compound; system; method; remark; result
C replacing Si at the coincidence-lattice interface between Si-terminated CoSi₂(111) and Ta-terminated TaN(0001) in the WC structure; one solute atom per 0.86 nm², matched at 7:12 surface cells, rotated by 10.9°, TaN strained by -2.2% and -2.2%; DFT (PBEsol); "not checked against measurements; an idealized interface, with no sites tried inside the TaN; the solute relaxes over 1 Å off that site"; segregation energy from a substitutional site in bulk CoSi2 (negative if bound) (most stable site) -2.33 eV
Sn substituting for Si at the Σ11 (113)[1-10] symmetric tilt grain boundary in fluorite CoSi2; substituting for Si 1.4 Å from the boundary plane, one solute atom per 0.94 nm²; DFT (r2SCAN); not checked against measurements; segregation energy from a substitutional site in bulk CoSi2 (negative if bound) -0.94 eV
C_Si at the CoSi₂(111)/β-Si₃N₄(0001) coincidence interface (Si-terminated CoSi₂); substituting on the most compressed Si site, one solute atom per 0.49 nm², matched at 4:1 surface cells, rotated by 0°, Si3N4 strained by -1.2% and -1.2%; DFT (r2SCAN); "not checked against measurements; an idealized interface, with no sites tried inside the Si3N4; the solute relaxes over 1 Å off that site"; segregation energy from a substitutional site in bulk CoSi2 (negative if bound) -0.65 eV
S substituting for Si at the coincidence interface of Si-terminated CoSi2(111) with Ru(0001); substituting for Si 2.5 Å from the interface plane, one solute atom per 0.86 nm², matched at 7:13 surface cells, rotated by 5.2°, Ru strained by 2% and 2%; DFT (r2SCAN); "not checked against measurements; an idealized interface, with no sites tried inside the Ru"; segregation energy from a substitutional site in bulk CoSi2 (negative if bound) 0.27 eV
Si substituting for Co at the coincidence interface of Si-terminated CoSi2(111) with two sheets of graphene; one antisite atom per 1.10 nm², matched at 3:7 surface cells, rotated by 10.9°, graphene strained by 0.1% and 0.1%; RPBE+D4; "not checked against measurements; an idealized interface, with no sites tried inside the graphene"; segregation energy from a substitutional site in bulk CoSi2 (negative if bound) (most stable site) -1.40 eV